orthorhombic PtRh3 (Cmmm) by PET-MAD-S 1.6 (machine-learned potential) -> volume per atom 14.2 A^3/atom